{"formula": "hexagonal Al3 Rh1 Sn2 Y3", "sg": "P6̄2m, No. 189", "xc": "PBEsol+DMFT", "maximum PM-phase persistent d-shell moment [μ_B]": 0.022, "max. instantaneous d moment [μ_B]": 1.177, "mass enhancement factor": 1.012}
{"formula": "tetragonal Fe1 Ir6 Mo1", "sg": "P4/mmm, No. 123", "xc": "PBEsol+DMFT", "remark": "not the ground state", "maximum PM-phase persistent d-shell moment [μ_B]": 2.182, "max. instantaneous d moment [μ_B]": 2.579}
{"formula": "hcp Ni", "sg": "P63/mmc", "xc": "PBEsol+DMFT", "maximum PM-phase persistent d-shell moment [μ_B]": 0.325, "max. instantaneous d moment [μ_B]": 1.040, "mass enhancement factor": 2.268}
{"formula": "C15 LaFe₂", "xc": "PBEsol+DMFT", "maximum PM-phase persistent d-shell moment [μ_B]": 1.813, "max. instantaneous d moment [μ_B]": 2.394}
{"formula": "tetragonal V4 W5", "sg": "I4/mmm, No. 139", "case": "(100) slab, 9.2 Å film", "xc": "PBEsol+DMFT", "maximum PM-phase persistent d-shell moment [μ_B]": 1.347, "max. instantaneous d moment [μ_B]": 2.298, "mass enhancement factor": 1.813}
{"formula": "HfNbTi2O8", "sg": "Pmm2", "xc": "PBEsol+DMFT", "maximum PM-phase persistent d-shell moment [μ_B]": 0.122, "max. instantaneous d moment [μ_B]": 1.390}
{"formula": "tetragonal Ca1 Fe1 Mn1 Si2", "sg": "I4̄m2, No. 119", "case": "(100) slab, 5.8 Å film", "xc": "PBEsol+DMFT", "maximum PM-phase persistent d-shell moment [μ_B]": 3.214, "max. instantaneous d moment [μ_B]": 3.409}
{"formula": "BaSr2RhO5", "sg": "Immm", "case": "(010) surface, 11.9 Å film", "xc": "PBEsol+DMFT", "maximum PM-phase persistent d-shell moment [μ_B]": 1.297, "max. instantaneous d moment [μ_B]": 1.857}
{"formula": "tetragonal Al4 Cr1", "sg": "I4/m, No. 87", "xc": "PBEsol+DMFT", "maximum PM-phase persistent d-shell moment [μ_B]": 0.744, "max. instantaneous d moment [μ_B]": 2.089, "mass enhancement factor": 1.688}
{"formula": "monoclinic Co4 Ir1 Pt1", "sg": "C2, No. 5", "xc": "PBEsol+DMFT", "maximum PM-phase persistent d-shell moment [μ_B]": 0.866, "max. instantaneous d moment [μ_B]": 1.663, "mass enhancement factor": 2.024}
{"formula": "monoclinic Co1 Nb2 Si2", "sg": "C2/m, No. 12", "case": "(010) slab, 5.5 Å film", "xc": "PBEsol+DMFT", "maximum PM-phase persistent d-shell moment [μ_B]": 0.253, "max. instantaneous d moment [μ_B]": 1.777, "mass enhancement factor": 1.240}
{"formula": "FePt2Au", "sg": "P4/mmm", "xc": "PBEsol+DMFT", "maximum PM-phase persistent d-shell moment [μ_B]": 2.688, "max. instantaneous d moment [μ_B]": 2.894}